DFT results

Calculations on grain-boundary Si in fcc Cu, S11 (332)[1$\bar{1}$0] symmetric tilt boundary (substituting for Cu 1.1 Å from the boundary plane, one solute atom per 1.20 nm²) with r²SCAN (remark: this method missed its lab check) yield a ΔE$_{seg}$ (bulk Cu substitutional reference, negative = exothermic segregation) of -0.08 eV. With RPBE, we obtain for Ti at the coincidence boundary between Cu (111) and W (110) (one solute atom per 1.11 nm², matched at 10:8 surface cells, rotated by 5.3°, W strained by -0.3% and -2.3%) (remark: not checked against measurements; an idealized interface, with no sites tried inside the W) a min E$_{seg}$ vs. substitutional solute in bulk Cu (E$_{seg}$ < 0: segregation favored) of -0.58 eV. Calculations on Ga at the Cu(111)/TiN(111) coincidence interface with N-terminated TiN (one solute atom per 0.66 nm², matched at 4:3 surface cells, rotated by 30°, TiN strained by -2.4% and -2.4%) with r²SCAN (remark: not checked against measurements; an idealized interface, with no sites tried inside the TiN) yield a min E$_{seg}$ vs. substitutional solute in bulk Cu (E$_{seg}$ < 0: segregation favored) of 0.02 eV. With r²SCAN, we obtain for Te at the coincidence boundary between Cu (111) and Ru (0001) (substituting on the most compressed Cu site, one solute atom per 0.72 nm², matched at 13:12 surface cells, rotated by 16.1°, Ru strained by -2.7% and -2.7%) (remark: not checked against measurements; an idealized interface, with no sites tried inside the Ru) a ΔE$_{seg}$ (bulk Cu substitutional reference, negative = exothermic segregation) of 0.10 eV. With r²SCAN, we obtain for Mg at the coincidence boundary between Cu (111) and hexagonal wurtzite AlN (000$\bar{1}$) terminated by N (substituting on the most open Cu site, one solute atom per 0.72 nm², matched at 13:9 surface cells, rotated by 13.9°, AlN strained by -2.2% and -2.2%) (remark: not checked against measurements; an idealized interface, with no sites tried inside the AlN; the cell's two interfaces act on each other across the thin layer) a ΔE$_{seg}$ (bulk Cu substitutional reference, negative = exothermic segregation) of -1.36 eV. With r²SCAN, we obtain for Pd at the coincidence boundary between Cu (111) and 3C-SiC ($\bar{1}$$\bar{1}$$\bar{1}$) terminated by C (substituting on the most open Cu site, one solute atom per 0.72 nm², matched at 13:9 surface cells, rotated by 13.9°, SiC strained by -1.4% and -1.4%) (remark: not checked against measurements; an idealized interface, with no sites tried inside the SiC) a ΔE$_{seg}$ (bulk Cu substitutional reference, negative = exothermic segregation) of 0.04 eV. Calculations on zirconium at the coincidence-lattice interface of copper (111) with the aluminum-terminated (0001) face of α-phase Al$_{2}$O$_{3}$ (one solute atom per 0.72 nm², matched at 13:4 surface cells, rotated by 13.9°, Al2O3 strained by -4.2% and -4.2%) with RPBE (remark: not checked against measurements; an idealized interface, with no sites tried inside the Al2O3; the cell's two interfaces act on each other across the thin layer) yield a min E$_{seg}$ vs. substitutional solute in bulk Cu (E$_{seg}$ < 0: segregation favored) of -2.02 eV. Calculations on P at the Cu(111)/h-BN interface (coherent, 2 BN layers) (one solute atom per 0.66 nm², matched at 1:1 surface cells, rotated by 0°, BN strained by 0.7% and 0.7%) with rev-vdW-DF2 (remark: not checked against measurements; an idealized interface, with no sites tried inside the BN) yield a min E$_{seg}$ vs. substitutional solute in bulk Cu (E$_{seg}$ < 0: segregation favored) of -0.84 eV. With r2SCAN+rVV10, we obtain for Ta dopant at the coincidence-site-lattice interface between Cu(111) and two stacked graphene sheets (substituting for Cu 0.7 Å from the interface plane, one solute atom per 0.66 nm², matched at 12:13 surface cells, rotated by 16.1°, graphene strained by -1.5% and -1.5%) (remark: not checked against measurements; an idealized interface, with no sites tried inside the graphene) a ΔE$_{seg}$ (bulk Cu substitutional reference, negative = exothermic segregation) of -0.01 eV. Calculations on Si at the coincidence interface of Cu(111) with Ti(0001) (one solute atom per 0.66 nm², matched at 4:3 surface cells, rotated by 30°, Ti strained by -0.6% and -0.6%) with r²SCAN (remark: not checked against measurements; an idealized interface, with no sites tried inside the Ti) yield a min E$_{seg}$ vs. substitutional solute in bulk Cu (E$_{seg}$ < 0: segregation favored) of -0.41 eV. With r²SCAN, we obtain for interfacial Si in the Cu(111)/TaN(111) coincidence cell (rocksalt TaN terminated by Ta) (substituting on the most open Cu site, one solute atom per 0.72 nm², matched at 13:9 surface cells, rotated by 13.9°, TaN strained by -2.3% and -2.3%) (remark: not checked against measurements; an idealized interface, with no sites tried inside the TaN; the partner has distorted) a ΔE$_{seg}$ (bulk Cu substitutional reference, negative = exothermic segregation) of -0.40 eV.